Calculated properties

Within ωB97M-V//r2SCAN+rVV10, the reaction O-H* + Ru(EtCp)2 → O-Ru(EtCp)* + EtCpH (Ru(EtCp)2 = bis(ethylcyclopentadienyl)ruthenium) at a full inhibitor layer of tris(dimethylamino)(methyl)silane (bound by SiMe(NMe2)3 + H* → SiC5H15N2* + C2H7N; 0.7 per nm²) on amorphous SiO2 with a methylated surface, used as a model of SiOCH, having 2.8 Si-CH3 and 1.4 OH per square nanometer (1.45 nm² of surface per supercell) (remark: not checked against measurements; one patch of a glass that a learned potential made; the slab may have a lower form) is found to have an apparent barrier (transition state vs. separated reactants) of 1.98 eV, an activation barrier from the adsorbed state of 2.79 eV, a change in transition-state energy on inhibition, inhibited minus uninhibited, most favourable site on each surface of 0.54 eV, a reaction energy before product desorption, relative to the separated reactants of 1.12 eV and a reaction energy between isolated reactants and isolated products of 2.50 eV.
The reaction [C2H3O2]* + Mo(NtBu)2(NMe2)2 → NMe2* + [C2H3O2]Mo(NtBu)2(NMe2)* (Mo(NtBu)2(NMe2)2 = bis(tert-butylimido)bis(dimethylamido)molybdenum) at a full inhibitor layer of acetic acid (bound by AcOH → C2H3O2* + ½ H2; 5.6 per nm²), less one molecule per cell, on pristine TiN(100) (1.78 nm² of surface per supercell) was studied in rev-vdW-DF2//r2SCAN+rVV10 (remark: not checked against measurements; other bonds change too), where its apparent barrier (transition state vs. separated reactants) equals 1.38 eV, its activation barrier from the adsorbed state equals 2.33 eV and its reaction energy before product desorption, relative to the separated reactants equals 0.16 eV.
Within rev-vdW-DF2//r2SCAN+rVV10, the reaction Hf(NMe2)4 → Hf(NMe2)3* + NMe2* (Hf(NMe2)4 = tetrakis(dimethylamido)hafnium) at a full inhibitor layer of pyridine (bound by pyridine → C5H4N* + ½ H2; 4.7 per nm²) on bare W(110) (1.48 nm² cell) (remark: not checked against measurements; a higher saddle may lie on the way; an unconfirmed saddle; the inhibitors move aside, over an unknown barrier) is found to have an apparent barrier (transition state vs. separated reactants) of 2.78 eV, an activation barrier from the adsorbed state of 3.36 eV and a change in transition-state energy on inhibition, inhibited minus uninhibited, most favourable site on each surface of 5.78 eV.
The reaction [C2H3O2]* + Hf(NEtMe)4 → NEtMe* + [C2H3O2]Hf(NEtMe)3* (Hf(NEtMe)4 = tetrakis(ethylmethylamido)hafnium) at a full inhibitor layer of acetic acid (bound by AcOH → C2H3O2* + ½ H2; 6.7 per nm²), less one molecule per cell, on bare Cu(111) (1.48 nm² cell) was studied in rev-vdW-DF2//r2SCAN+rVV10 (remark: not checked against measurements; an unconfirmed saddle), where its apparent barrier (transition state vs. separated reactants) equals 1.23 eV and its activation barrier from the adsorbed state equals 1.86 eV.
Within RPBE//r2SCAN+rVV10, the reaction O-H* + ZrCl4 → O-ZrCl3* + HCl (first ligand exchange) on monoclinic HfO2(-111) with hydroxyl coverages of 2.3 OH/nm² (terminal) and 2.3 OH/nm² (bridging) (slab model with a 1.31 nm² lateral cell) (remark: r2SCAN+rVV10 missed its lab check on barriers; a lower path may exist) is found to have an apparent activation energy (TS relative to the separated reactants) of 0.32 eV and a ΔE‡_rev (referenced to an intermediate) of 0.75 eV.
The reaction MoOCl4 → MoOCl3* + Cl* at a full inhibitor layer of acetic acid (bound by AcOH → C2H3O* + O* + ½ H2; 3.9 per nm²) on Mo (110), bare (1.54 nm² of surface per supercell) was studied in optB88-vdW//r2SCAN+rVV10 (remark: not checked against measurements; from a constrained structure, not a true saddle), where its apparent barrier (transition state vs. separated reactants) equals -1.83 eV.
The reaction Hf(NMe2)4 → Hf(NMe2)3* + NMe2* (Hf(NMe2)4 = tetrakis(dimethylamido)hafnium) at a full inhibitor layer of butanethiol (bound by BuSH → C4H9S* + ½ H2; 5.7 per nm²), less one molecule per cell, on Ru (0001), bare (1.57 nm² of surface per supercell) was studied in rev-vdW-DF2//r2SCAN+rVV10 (remark: not checked against measurements; from a constrained structure, not a true saddle), where its apparent barrier (transition state vs. separated reactants) equals 4.87 eV, its activation barrier from the adsorbed state equals 5.48 eV and its change in transition-state energy on inhibition, inhibited minus uninhibited, most favourable site on each surface equals 7.43 eV.
The reaction O-H* + MoCl5 → O-MoCl4* + HCl at a full inhibitor layer of iodoethane (bound by EtI + H* → C2H5* + HI; 4.5 per nm²), less one molecule per cell, on OH-terminated amorphous Al2O3 (7.2 OH nm⁻²) (1.11 nm² of surface per supercell) was studied in rev-vdW-DF2//r2SCAN+rVV10 (remark: not checked against measurements; one patch of a glass that a learned potential made; the slab has a lower form), where its apparent barrier (transition state vs. separated reactants) equals 0.13 eV, its activation barrier from the adsorbed state equals 0.75 eV, its change in transition-state energy on inhibition, inhibited minus uninhibited, most favourable site on each surface equals 1.14 eV, its reaction energy before product desorption, relative to the separated reactants equals -0.82 eV and its reaction energy between isolated reactants and isolated products equals -0.61 eV.